r2SCAN run on BN [F-43m], O(N)-v(B) associate, charge state -2, C_3v symmetry finished: average O–B bond length over 3 bonds to the defect O = 1.520 Å, total spin magnetic moment = 0 Bohr magnetons